{"formula": "interface between Ag3Sn and GaAs (110)", "xc": "DFT-r2SCAN", "specific interfacial energy [J m-2]": 0.84}
{"formula": "orthorhombic P (010) covered by hexagonal Ti (0001)", "xc": "r2SCAN+rVV10", "shortest nearest-neighbor distance across the interface [Å]": 2.29, "interface dipole [eV]": 0.20}
{"formula": "orthorhombic AlInN2 (010) [wurtzite (10-10)] covered by tetragonal Ti5Te4 (100)", "xc": "r2SCAN+rVV10", "remark": "this method failed a lab check: work of separation", "interfacial work of separation [J m-2]": 0.88}
{"formula": "amorphous Al0.7Hf0.3O1N0.43 on GaN", "xc": "r2SCAN with hybrid band edges", "remark": "a learned potential made the glass; this method failed a lab check: barrier for electrons", "conduction band offset (CBO, the insulator relative to the semiconductor) [eV]": 1.568}
{"formula": "TiN (001)/BeAl2O4 (100) interface", "xc": "r2SCAN+rVV10", "remark": "this method failed a lab check: a work of adhesion's change between two substrates", "interfacial work of separation [J m-2]": 1.24, "work of adhesion (capped at twice the metal surface energy) [J m-2]": 1.24, "contact angle [°]": 108}
{"formula": "junction between ZnTe0.375S0.625 and ZnS0.5Se0.25Te0.25 on ZnSe(001)", "xc": "HSE06 with spin–orbit coupling", "conduction band offset of the second layer with respect to the first layer [eV]": -0.018, "valence band offset of the first layer with respect to the second layer [eV]": 0.209, "calculated band gap of the first layer [eV]": 2.031, "calculated band gap of the second layer [eV]": 2.222}
{"formula": "cubic La (110)/orthorhombic Sr2PdO3 (001) interface", "xc": "r2SCAN+rVV10 with HSE06 band edges", "remark": "this method failed a lab check: a barrier's change between two metals on one substrate", "barrier height ΦBn [eV]": 0.35, "barrier height ΦBp [eV]": 1.68}
{"formula": "interface between Pb and AlP (110)", "xc": "r2SCAN with HSE06 band edges", "remark": "this method failed a lab check: a barrier's change between two contacts on one III–V crystal; this method failed a lab check: a barrier's change between two nitrides or other such compounds on Si or Ge", "barrier height ΦBn [eV]": 0.98, "barrier height ΦBp [eV]": 1.27}